Computed values

Compound  Symmetry  System  Theory  Remark  Result
BaHfO9Sn2Sr2  P3m1  -  DFT-PBEsol  without LO-TO splitting  top zone-centre optical mode 817 cm^-1
BeCd4MgSe2Te4  C2  +2% axial strain along [010] at fixed cross-section  DFT (r2SCAN)  -  static k value 10.2
Y2PtAl3  R-3m  -  DFT-PBEsol  -  formation energy from the elements -0.82 eV per atom
barium platinum nitride (BaPtN)  P42/mmc  -  DFT-PBEsol  -  frequency of the lowest Γ-point optical mode (negative values denote imaginary frequencies) 56.15 cm^-1